Calculated properties

At the r2SCAN meta-GGA level, Mn6Co5Ru (space group Immm) shows a formation enthalpy of -0.1 eV atom⁻¹.
According to r2SCAN meta-GGA, Ta5Nb4Pd2 (space group C2/m, monoclinic) has an ε′(633 nm) of -8.7 and an imaginary permittivity ε″ at 633 nm of 26.
At the r2SCAN meta-GGA level, AgAu5Zn6 (space group Cmmm, orthorhombic) shows an ε′(633 nm) of -12 and an imaginary permittivity ε″ at 633 nm of 10.
According to r2SCAN+rVV10, hexagonal Bi2Ge2Te5 has a Pugh ratio (K/G) of 1.49, a v_l of 2.90 km s⁻¹, a transverse speed of sound of 1.72 km s⁻¹, a Debye-averaged speed of sound of 1.91 km s⁻¹, a characteristic Debye temperature Θ of 180 K and a minimal lattice thermal conductivity (k_min) of 0.35 W/m·K.
According to r2SCAN meta-GGA, LiVOF4 (space group P21/c, monoclinic) has a computed band gap of 3.7 eV.
At the r2SCAN meta-GGA level, CsRhF6 (space group R-3) shows a site-averaged Rh spin moment (incl. induced contributions) of 2 μB.
According to r2SCAN meta-GGA, YHf2ZrN4 (space group Imma, orthorhombic) has an Y 4d orbital occupancy per atom of 1.7, a mean energy of the filled yttrium 4d states measured from the Fermi level of -4.28 eV, a Hf 5d orbital occupancy per atom of 2.2, a mean energy of the filled hafnium 5d states measured from the Fermi level of -4.76 eV, a Zr 4d orbital occupancy per atom of 2.5 and a mean energy of the filled zirconium 4d states measured from the Fermi level of -3.88 eV.
At the r2SCAN+rVV10 level, Fr2ScTe3 (space group Cmcm, orthorhombic) shows an unscreened Drude ħω_p of 2.79 eV, a lowest principal unscreened plasma frequency of 0.01 eV, a ħω of the lowest plasmon of 2.03 eV, an onset of interband transitions of 1.72 eV, an energy width of the transparent range above the plasmon of 0.00 eV and a solar-weighted absorptance of an optically thick sample of 69 %.